Calculated properties

Within HSE, the (112̄0) B₂PSb surface (space group R3m) (8.6 Å thin film) is found to have a valence band maximum below the vacuum level of 5.33 eV.
Within MS1, Bi substituting for Ga in Mn2CoGa (space group F-43m) (1 in 8) (remark: doubtful: the run may have ended in a false, metastable or unconverged electronic or spin state) is found to have a D(E) averaged from about 0.4 eV below to about 0.4 eV above EF of 0.429 states/eV per atom, a spin polarisation in the vicinity of the Fermi level of 7.98 %, a cell spin magnetic moment of 66 Bohr magnetons and a max. atomic spin moment ms of 3.639 Bohr magnetons.
Fe substituting for Mo in W2MoSe2Te4 (space group P-6m2) (1 in 4) was studied in rVV10, where its energy of substitution equals 2.02 eV.
the (110) FeCoNi₃ surface (space group I4mm) (3.5 Å thin film) was studied in r²SCAN, where its surface energy γ equals 2.45 J/m².